DFT results

Q: What does PBEsol give for gamma′-PdFe3N (+1.5% (001) biaxial strain) (remark: doubtful)?
A: The strain energy per atom is 5.899 meV/atom.

Q: What does PBEsol give for CuAu-ordered Al0.5Ga0.5N (-1% (001) biaxial strain)?
A: The strain energy per atom is 1.880 meV/atom and the average in-plane stress (tensile positive) is -2.756 GPa.

Q: What does PET-MAD-S 1.6 (machine-learned potential) give for rhombohedral TiHf4C2N3 (space group R3m, rhombohedral) (uniaxial strain ε = -1.5% along [0001])?
A: The strain energy per atom is 2.818 meV/atom and the uniaxial tensile stress (negative in compression) is -5.172 GPa.

Q: What does PBE0 give for PX-phase TiPbO3 (-2.25% (110) biaxial strain) (remark: doubtful: it includes the strain energy of another functional's geometry)?
A: The strain energy per atom is 2.460 meV/atom.

Q: What does PET-OMat-S (machine-learned potential) give for matlockite-type BaFBr (space group P4/nmm) (+1.2% uniaxial strain along [110])?
A: The strain energy per atom is 0.489 meV/atom and the uniaxial tensile stress (negative in compression) is 0.497 GPa.

Q: What does PET-OMat-S (machine-learned potential) give for Ag2TaSbO6 (space group R-3) (+5.4% shear strain between [1-100] and [0001])?
A: The strain energy per atom is 8.651 meV/atom and the σ_shear is 4.315 GPa.

Q: What does EAM (force field) give for beta-AlNi (-0.75% (001) biaxial strain)?
A: The strain energy per atom is 0.469 meV/atom and the average in-plane stress (tensile positive) is -0.874 GPa.

Task: estimate the SevenNet-0 (machine-learned potential) result for trigonal Sc2InN3 (space group P-3m1, trigonal) (+0.8% (0001) biaxial strain).
Answer: strain energy per atom 1.664 meV/atom and average in-plane stress (tensile positive) 2.791 GPa

Q: What does GFN1-xTB (tight binding) give for GaN (sheared by +3% between the [1-100] and [0001] axes)?
A: The strain energy per atom is 1.539 meV/atom and the σ_shear is 1.264 GPa.

Task: estimate the PET-OMAD-S (machine-learned potential) result for orthorhombic PtHfSi2 (space group Pmn21, orthorhombic) (-3.6% (001) biaxial strain).
Answer: strain energy per atom 34.99 meV/atom and average in-plane stress (tensile positive) -10.22 GPa

Q: What does MACE-MPA-0 (machine-learned potential) give for monoclinic Au4Pd (space group C2/m, monoclinic) (+3% biaxial strain parallel to (010), zero out-of-plane strain)?
A: The strain energy per atom is 26.10 meV/atom and the average in-plane stress (tensile positive) is 7.266 GPa.

Task: estimate the MEAM (force field) result for PdNi7 (space group Pmmm) (-0.75% biaxial strain in the (001) plane).
Answer: strain energy per atom 1.277 meV/atom and average in-plane stress (tensile positive) -2.375 GPa

Task: estimate the revPBE result for LiNbO3-type MgSiO3 (-2.4% [1-100] uniaxial strain, lateral dimensions fixed).
Answer: strain energy per atom 7.736 meV/atom and uniaxial tensile stress (negative in compression) -11.16 GPa

Task: estimate the PET-MAD-S 1.6 (machine-learned potential) result for HfWO5 (space group Pmn21) (+1% biaxial strain in the (010) plane, other dimensions held).
Answer: strain energy per atom 3.496 meV/atom and average in-plane stress (tensile positive) 3.789 GPa

Q: What does PBEsol give for monoclinic Ag4Cs2Cl4IBr (space group Pm, monoclinic) (uniaxial strain ε = -1.6% along [001])?
A: The strain energy per atom is 0.121 meV/atom and the uniaxial tensile stress (negative in compression) is -0.079 GPa.

Q: What does PBE give for cubic AlLaO3 (space group Pm-3m, cubic) (uniaxial strain ε = -1% along [110])?
A: The strain energy per atom is 1.132 meV/atom and the uniaxial tensile stress (negative in compression) is -3.361 GPa.

Task: estimate the PET-OMat-S+D3(BJ) (machine-learned potential) result for tetragonal HgClI (space group P-4m2, tetragonal) (sheared by +1.5% between the [100] and [001] axes).
Answer: strain energy per atom 0.003 meV/atom and σ_shear 0.014 GPa

Q: What does PBEsol give for tetragonal TiHfSrBaO6 (space group P4/nmm, tetragonal) (-0.75% (001) biaxial strain)?
A: The strain energy per atom is 2.001 meV/atom and the average in-plane stress (tensile positive) is -3.023 GPa.

Q: What does MACE-MPA-0 (machine-learned potential) give for H3AlO3 (space group P212121) (+1% biaxial strain in the (001) plane)?
A: The strain energy per atom is 1.049 meV/atom and the average in-plane stress (tensile positive) is 2.363 GPa.

Q: What does rigid-ion Morse (force field) give for tetragonal SrZrO3 (space group I4/mcm) (-0.8% uniaxial strain along [001])?
A: The strain energy per atom is 1.069 meV/atom and the uniaxial tensile stress (negative in compression) is -3.098 GPa.

Task: estimate the MACE-MPA-0 (machine-learned potential) result for orthorhombic Ta2O5 (space group Pmm2, orthorhombic) (uniaxial strain ε = -1.5% along [100]) (remark: doubtful).
Answer: strain energy per atom 5.395 meV/atom and uniaxial tensile stress (negative in compression) -8.169 GPa

Q: What does PET-OMAD-S (machine-learned potential) give for W3MoO12 (space group R-3) (+1% biaxial strain in the (11-20) plane)?
A: The strain energy per atom is -1.247 meV/atom and the average in-plane stress (tensile positive) is 1.089 GPa.

Task: estimate the PBE+D3(BJ) result for β-BiI (space group C2/m) (+3.6% biaxial strain in the (100) plane).
Answer: strain energy per atom 9.293 meV/atom and average in-plane stress (tensile positive) 1.000 GPa

Task: estimate the SevenNet-l3i5 (machine-learned potential) result for FeCoNi2B4 (space group Pm) (-2.4% uniaxial strain along [100]).
Answer: strain energy per atom 3.483 meV/atom and uniaxial tensile stress (negative in compression) -5.827 GPa